Computed values

With PBEsol on r2SCAN geometries, we obtain for Hf replacing Ag at the peak of the γ-surface path for a 1/6[11-2] displacement on (111) in Ag (metallic silver) (Fm-3m) (remark: not checked against measurements) a segregation energy (on the site nearest the fault plane, negative if bound) of 0.016 eV and a segregation energy (on the lowest site near the fault, negative if bound) of 0.004 eV.

With DFT-r2SCAN, we obtain for a vacancy on the W sublattice at the (110)-plane stacking fault in WSi₂ (tungsten silicide) (I4/mmm) (one half-crystal displaced by 1/4[1-11] relative to the other) (remark: not checked against measurements) a segregation energy (on the site nearest the fault plane, negative if bound) of 0.120 eV and a segregation energy (on the lowest site near the fault, negative if bound) of -0.429 eV.